Calculations on a neutral Sn atom on Si's site in clean Si(001)-2×1, with its top layer of P (2.36 nm² cell) with HSE06-D3(BJ)//r²SCAN+rVV10 (remark: its k-points omit Γ, so the gap may be too wide) yield a theoretical gap of the thin slab with its surface states (with Sn in the sixth atomic layer) of 1.61 eV, a highest occupied level of the slab (with Sn in the sixth atomic layer, relative to vacuum) of -6.08 eV, a lowest unoccupied level of the slab (with Sn in the sixth atomic layer, relative to vacuum) of -4.47 eV, a theoretical gap of the thin slab with its surface states (with Sn in the ninth atomic layer) of 1.60 eV, a highest occupied level of the slab (with Sn in the ninth atomic layer, relative to vacuum) of -6.08 eV and a lowest unoccupied level of the slab (with Sn in the ninth atomic layer, relative to vacuum) of -4.48 eV. With HSE06 on r²SCAN geometries, we obtain for an O atom (bonded to 2 In and 1 Ga; 3.22 Å from the defect) at an O vacancy (charge 0; the missing O was bonded to 3 In; nearest metals In at 1.8 Å, In at 2.0 Å, In at 2.6 Å, Ga at 3.4 Å and Ga at 4.0 Å) in amorphous indium gallium zinc oxide with an atomic ratio of In:Ga:Zn = 1:2:1 (remark: such values missed their lab check; a learned potential made the glass; includes a lasting rearrangement of the glass) a ¹⁷O quadrupole coupling constant (C_Q) of 5.48 MHz. Calculations on the B_Si defect in quartz (silicon(IV) oxide) [P3_221] (ground-state configuration in each charge state) with DD-r²SCAN (remark: not checked against measurements) yield a charge-state -1 relaxation volume, Fermi level pinned to the valence band edge of -14.1 Å^3, a ΔV_rel (q = -1, EF = EC) of -34.8 Å^3, a linear strain dependence of the formation energy under in-plane biaxial tension on (001), defect charge -1, Fermi level pinned at the valence band edge of 47 meV/%, a rate of change of the formation energy with uniaxial-stress tensile strain along [100], q = -1, Fermi energy at the valence band edge, lowest value over orientations of 1 meV/% and a formation energy change per unit tensile strain under [100] uniaxial stress, highest value over orientations, q = -1, EF at the valence band maximum of 30 meV/%. Calculations on the gas-phase addition WOCl4 + NH3 → W(NH2)(OH)Cl4 with transition-state theory with Eckart tunneling on ωB97M-V//ωB97X-D3(BJ) (remark: not checked against measurements; may be far slower at low pressure) yield a log10(k∞/cm³ molecule⁻¹ s⁻¹) at 100 °C of -31.2, a log10(k∞/cm³ molecule⁻¹ s⁻¹) at 200 °C of -27.4, a log10(k∞/cm³ molecule⁻¹ s⁻¹) at 300 °C of -24.9 and a log10(k∞/cm³ molecule⁻¹ s⁻¹) at 400 °C of -23.1. With r²SCAN+rVV10//rev-vdW-DF2, we obtain for the reaction TiCpCl3* → Ti(cyclo[CCHCHCHCH])Cl3* + H* on Al-terminated Al3Ti(110) (remark: the same calculation in rev-vdW-DF2 missed its lab check; may include the slab's own magnetism) an activation barrier relative to the adsorbed reactant of 1.03 eV and an apparent activation energy relative to the gas-phase reactant of -0.09 eV. With ωB97M-V//ωB97X-D3(BJ), we obtain for the gas-phase dissociative ionization e⁻ + GeH(OMe) → GeH + OCH3⁺ (rearranged) + 2 e⁻ (remark: not checked against measurements) a thermochemical reaction threshold ΔE(0 K) of 10.89 eV. Calculations on the (5 -1 1) face of copper [Fm-3m] (stepped surface with (100) terraces, unreconstructed) with LDA on rescaled PBEsol geometries (remark: not checked against measurements) yield a work function of 4.8 eV. With PBE0-D3(BJ)//ωB97X-D3(BJ), we obtain for the gas-phase reaction HfCpCl3 + Si(OCH3)(OSiH3)3 → Hf(OSi(OSiH3)3)CpCl2 + CH3Cl (second reactant: a molecular model of a methoxy group; surface modeled: silica) (remark: not checked against measurements) an enthalpic barrier at 298 K from infinitely separated reactants along the singlet reaction path of 180.4 kJ mol⁻¹. With ωB97X-D3(BJ), we obtain for gaseous IrH(CO)2⁺ (doublet, cation of: dicarbonylhydridoiridium) a ZPE of 0.662 eV, a lowest harmonic wavenumber ν̃_min of 83 1/cm and a highest vibrational frequency in the harmonic approximation of 2464 1/cm. With rev-vdW-DF2, we obtain for the reaction SiCl2N(C(CH3)(NCH3))(CH3)* → Me-amd* + SiCl2* on Sc/Si-terminated ScSi(010) (axes c < a < b) (Me-amd: N,N'-dimethylacetamidinate) (remark: the program warned about an electronic state; further bonds break past the saddle) a breaking N-Si bond distance at the TS of 2.53 angstrom, a magnitude of the TS imaginary frequency with the slab atoms held fixed of 156 1/cm, a Bader charge on the adsorbate in the transition state (net) of -1.28 e and an E_ZPE(TS) − E_ZPE(IS) of -0.02 eV. Calculations on an O atom (neighbours Ga at 1.86 Å (which has 4 O), In at 2.10 Å (5 O), In at 2.20 Å (6 O); 2.3 Å from the defect) at interstitial H (charge 0; as H on metal; nearest metals In at 2.2 Å, In at 2.6 Å, Ga at 2.6 Å, In at 2.7 Å and In at 3.0 Å) in amorphous indium gallium zinc oxide with an atomic ratio of In:Ga:Zn = 4:1:1 with LAK on r²SCAN geometries (remark: a learned potential made the glass; the structure isn't a minimum in HSE06; this form is never the stable one in HSE06) yield an A_iso(¹⁷O) of -25.9 MHz, a ¹⁷O hyperfine principal value (smallest in magnitude) of -13.4 MHz, a principal ¹⁷O hyperfine coupling constant of intermediate magnitude of -13.9 MHz and a largest-magnitude principal component of the oxygen-17 hyperfine interaction of -50.4 MHz. With RPBE, we obtain for O at an interstitial site of the asymmetric 104° (2 -3 5)/(-1 0 -1) grain boundary in NiSi with the MnP structure (156 sites prescreened with a machine-learned potential, this one at rank 2 from the most stable, 0.79 solute atoms per square nanometre) (remark: not checked against measurements; may depend on the cell's size) a segregation energy ΔE_seg from the energetically preferred site in bulk NiSi (negative = attractive) of -2.59 eV.